Simulation summary

homogeneous gas reaction in which RhCl(CO) oxidatively adds N₂H₄ to afford Rh(NH₂)₂Cl(CO)
functional: transition-state theory with Eckart tunneling on CCSD(T)//ωB97X-D3(BJ)
remark: the same calculation in ωB97M-V missed its lab check on rates; part of the path wasn't followed, so the barrier may be higher; needs a change of spin, so may be far slower; a far lower saddle may exist; may be far slower at low pressure; another path may be far faster; its basis overbinds saddles with such heavy atoms, so the barrier is probably too low
log10 of the high-pressure-limit rate constant (cm³ molecule⁻¹ s⁻¹) for the triplet pathway at 100 °C: -19.8
log10 of the high-pressure-limit rate constant (cm³ molecule⁻¹ s⁻¹) for the triplet pathway at 200 °C: -18.5
log10 of the high-pressure-limit rate constant (cm³ molecule⁻¹ s⁻¹) for the triplet pathway at 300 °C: -17.5
log10 of the high-pressure-limit rate constant (cm³ molecule⁻¹ s⁻¹) for the triplet pathway at 400 °C: -16.8

oxygen vacancy near the a-HfO₂/a-InGaZn₄O₇ interface, site in the amorphous HfO₂ film, 3.1 Å off interface 2, bonds to 3 hafnium and 1 zinc
functional: hybrid DFT (HSE06)
remark: one site in one model; shallow levels aren't counted; a nearby site is lower; a lower state of another sort isn't counted; a lower structure may be missing
charge state stable throughout the band gap of amorphous InGaZn₄O₇: 2 e

reaction CN* → C* + N* on Si-terminated CoSi2(111) precovered with 16.1 Si per nm², cell cross-section 1.12 nm^2
functional: harmonic transition-state theory on r²SCAN+rVV10//rev-vdW-DF2
remark: the same calculation in rev-vdW-DF2 missed its lab check on clean surfaces' barriers; the surface itself rearranges; the saddle has no imaginary mode on a rigid slab; the products may have a lower form, or attract
log10(k_rev/s⁻¹) at 300 °C, per site at unit coverages: 8.0

reaction Al(N(CH3)2)(EtCp)* → Al(N(CH3)2)* + (EtCp)* on Al/Co-terminated CoAl(110)
functional: rev-vdW-DF2
remark: this method missed its lab check; the program warned about an electronic state
activation energy from the adsorbed reactant: 0.45 eV